mBJ predicts that monoclinic HZO [Pc, #7] has a hole effective mass (harmonic mean over directions) of 2.078 m_e.
PBE gives PdCuSn8 [C222] (-2.4% uniaxial strain along [100]) a density of states within about 0.2 eV of the Fermi energy of 0.412 states/eV per atom and a uniaxial stress (tension positive) of -0.984 GPa.